{"compound": "elementary step *SiH3N(CH3)2 → *SiH2N(CH3)2 + *H on the Si/Ti-terminated (131) facet of TiSi2 (C54 structure, a < b < c)", "method": "RPBE//rev-vdW-DF2", "remark": "not checked against measurements", "energy change of the surface reaction, each species adsorbed on its own [eV]": -0.65}
{"compound": "aqueous conversion of [In(HO2)(OH)(H2O)4]⁺ (octahedral, singlet, ligand bound by 1 O, protonated at O) to [In(H2O2)(OH)2(H2O)3]⁺ (octahedral, singlet, ligand bound by 1 OH, protonated at O and coordinated O)", "system": "balanced by liquid water; ligand, in any protonation state: peroxide", "method": "PBE0-D3(BJ)/SMD//B3LYP-D4 with no outer waters", "remark": "not checked against measurements", "standard ΔG at 25 °C [kJ mol⁻¹]": 7.8}
{"compound": "amorphous InGaZnO4 of low density (5.24 g/cm³)", "system": "In atom (bonded to 5 O; 3.95 Å from the defect) at an O vacancy holding one H (charge +1; as H on metal; the missing O was bonded to 2 Ga and 1 Zn; nearest metals Ga at 1.7 Å, Zn at 1.8 Å, Ga at 2.8 Å, Zn at 3.4 Å and Ga at 3.7 Å)", "method": "HSE06 on r2SCAN geometries", "remark": "such values missed their lab check, which had only other elements; a learned potential made the glass; the structure isn't a minimum in HSE06; includes a lasting rearrangement of the glass; the sign means little, as η is near 1", "¹¹⁵In NMR quadrupolar coupling parameter C_Q [MHz]": -216}
{"compound": "gas-phase reaction CH3CHCHN(CH3)CH3 → HN(CH3)2 + CH3CCH", "method": "ωB97M-V//PBE0-D3(BJ)", "remark": "not checked against measurements", "ΔH_rxn at 298 K [kJ mol⁻¹]": 144.0}
{"compound": "monoclinic hafnium oxide", "system": "strontium on the hafnium site, net spin moment: 2 μB for charge +2, 1 μB for charge +1, metastable defect configuration for charge +1", "method": "HSE", "remark": "the host also self-traps holes; such energies were too low in their lab check", "vertical photoionisation energy for hole release from charge state +2 [eV]": 2.00}
{"compound": "the gas-phase dissociative electron attachment e⁻ + Zr(OMe)4 → Zr(OMe)3 + OCH3⁻", "method": "r2SCAN-D4//ωB97X-D3(BJ)", "remark": "not checked against measurements", "thermochemical threshold at 0 K [eV]": 3.21}
{"compound": "nitrogen-doped t-Hf0.5Zr0.5O2 (P42/nmc), anion-site dopant fraction 6.25%, compensating oxygen-vacancy fraction 3.12% of O sites", "system": "zero external stress, random alloy modelled by one Hf16Zr16O58N4 SQS", "method": "r2SCAN+rVV10", "remark": "this method missed its lab check", "energy referenced to the polar Pca21 structure [meV per formula unit]": 9.9}
{"compound": "an isolated pair of neutral Y and Lu atoms", "system": "lowest electronic state found, relative to the separate atoms", "method": "scalar-relativistic PBE0", "remark": "not checked against measurements", "energy relative to the separated atoms at R = 2.4 Å [eV]": -0.365, "energy relative to the separated atoms at R = 2.6 Å [eV]": -1.038}
{"compound": "pyridine adsorbed on hydroxylated bixbyite In2O3(111), with 3.4 bridging OH per nm²", "system": "undissociated, 0.56 molecules/nm²", "method": "r2SCAN+rVV10", "remark": "not checked against measurements", "Ead (negative values indicate attraction to the surface) [eV]": -1.18}
{"compound": "Cl loss from AlCl3* to give AlCl2* and Cl* on the Al-terminated (001) facet of θ-CuAl2 already covered by 21.9 Cu adatoms per nm²", "system": "1.46 nm² surface supercell", "method": "harmonic transition-state theory on rev-vdW-DF2", "remark": "this method missed its lab check on clean surfaces' barriers; the surface itself rearranges; the layer rearranges into a lower form than its reference; an adsorbed state may be short-lived; the layer has a lower arrangement that the search missed; the barrier may be too high, as the path starts above the reactants' lowest state; the saddle has no imaginary mode on a rigid slab; counts from the reactant's rearranged layer; the top may be too high, as its layer is in a higher form than the reactant's; the layer is metastable; the saddle is mainly another motion than the bond's breaking; may be too fast, as any rise to the separated fragments isn't counted", "lg(k_fwd/s⁻¹) at 200 °C": 4.0, "lg(k_fwd/s⁻¹) at 300 °C": 5.5, "lg(k_fwd/s⁻¹) at 400 °C": 6.5}
{"compound": "wurtzite gallium nitride", "system": "phosphorus on the nitrogen site paired with arsenic on the nitrogen site, charge +2, atom: Ga with 2 N at 1.85 Å, 1 P at 2.26 Å, 1 As at 2.33 Å and 1 Ga at 2.70 Å, 2.3 Å from the defect", "method": "PBEsol ΔSCF on r2SCAN geometries", "remark": "such values missed their lab check, which had only other elements", "binding-energy shift of the Ga 2p photoemission peak from its position in the defect-free material [eV]": 1.23}
{"compound": "N on O's site in a stack of monoclinic HfO2(010) between Pt(111) electrodes", "system": "9.7 Å from the electrode's outer plane at interface 1, in the monoclinic HfO2, at a site bonded to 3 Hf, 9.4×10¹³ per cm²", "method": "HSE", "remark": "one site in one model; includes a false magnetism of the electrode; not checked against measurements", "E_f at the electrode's EF (N2 and O2 molecule references) [eV]": 4.62}
{"compound": "amorphous phase of In-Ga-Zn-O with 1:4:1 cation stoichiometry", "system": "Ga atom (bonded to 4 O; 3.93 Å from the defect) at an O vacancy (charge 0; the missing O was bonded to 3 Ga; nearest metals Ga at 1.4 Å, Ga at 1.6 Å, Ga at 2.1 Å, Ga at 2.8 Å and Ga at 3.4 Å)", "method": "LAK on r2SCAN geometries", "remark": "such values missed their lab check; a learned potential made the glass", "C_Q (e²qQ/h) of ⁷¹Ga [MHz]": 16.8}
{"compound": "amorphous In-Ga-Zn oxide (In:Ga:Zn = 1:3:6)", "system": "Zn atom (with a share of the trapped electrons; neighbours O at 1.91 and 1.97 Å; nearest metal In at 2.61 Å; 3.76 Å from the defect) at interstitial H (charge -1; as a hydroxyl; nearest metals Zn at 2.4 Å, Zn at 2.4 Å, Zn at 2.6 Å, Ga at 2.7 Å and Ga at 2.8 Å)", "method": "r2SCAN ΔSCF", "remark": "not checked against measurements; a learned potential made the glass; metals trap two of the electrons, and in HSE06 such forms are almost never as stable as charge +1; includes a lasting rearrangement of the glass; without the cell's charged background, about 0.2 eV higher per unit of positive charge", "XPS chemical shift ΔEb of the Zn 2p level relative to its mean in the defect-free film [eV]": 0.37}
{"compound": "scandium-doped TiO2 anatase with interstitial hydrogen (1 Sc in place of Ti and 1 H_int in 16 formula units)", "system": "lowest-energy config. found, stress σ = 0", "method": "LDA", "remark": "the same calculation in r2SCAN+rVV10 missed its lab check; the rutile cell can't hold a distortion that may lower it; these methods wrongly put other TiO2 phases below rutile", "energy with the rutile phase taken as zero [meV per formula unit]": -23.7}
{"compound": "gas-phase dissociative ionization e⁻ + Zr(OiPr)3 → Zr(OiPr)2 + OiPr⁺ (rearranged) + 2 e⁻", "method": "B2GP-PLYP-D3(BJ)//ωB97X-D3(BJ)", "remark": "not checked against measurements; a ground state's spin is unsure", "thermochemical threshold at 0 K [eV]": 10.98}